First-principles data

DFT-LDA gives C10H5Cl2NO2 (P-1) (at 1 GPa) (remark: doubtful) a conduction-band effective mass of 6.37 m₀.